Co3V4Zr2N3 in C2/c, No. 15 | r2SCAN meta-GGA | magnetic moment per atom 0.2 μB/atom
ULiRbSe3 in P2_1/m, No. 11 | r2SCAN+rVV10 | magnetic moment per atom 0.3 μB/atom
NpIn3Br6 in P2_1/c, No. 14 | r2SCAN+U | magnetic moment per atom 0.4 μB/atom
Fe3VNb2 in P6_3/mmc, No. 194 | r2SCAN meta-GGA | magnetic moment per atom 0.0 μB/atom